First-principles data

We ran r²SCAN on scandium bismuth selenide (Sc$_2$BiSe) (I4$_1$/amd) and found that its imaginary part of the interband dielectric function averaged over 800–2500 nm is 8.9, its average C$_{abs}$/V of a small sphere in water (λ = 700–1350 nm) is 10.4 μm² per μm³ and its average C$_{abs}$/V of a small sphere in water (λ = 400–700 nm) is 14.1 μm² per μm³.